{"formula": "ZrN", "sg": "P6₃/mmc, #194", "case": "-0.5% (112̄0) biaxial strain", "xc": "PBEsol", "lowest optical phonon at the zone centre (negative if imaginary) [cm⁻¹]": 184.4}
{"formula": "Zr2Si3C5", "sg": "P3m1", "xc": "SCAN", "volume [Å³ per atom]": 12.7}
{"formula": "In₂GaAl₂Sb₅", "sg": "Imm2, #44", "case": "[010]–[100] shear strain: +3%", "xc": "PBE", "mean distance to the nearest neighbour [Å]": 2.725, "shortest distance from In to its first shell of neighbours [Å]": 2.833, "longest distance from In to its first shell of neighbours [Å]": 2.864}
{"formula": "RhO2", "sg": "P42/mnm", "case": "+2.25% uniaxial strain along [110]", "xc": "LDA", "density of states within about 0.2 eV of the Fermi level [states/eV per atom]": 0.591, "energy relative to the unstrained cell [meV/atom]": 7.193, "uniaxial stress, positive in tension [GPa]": 9.745}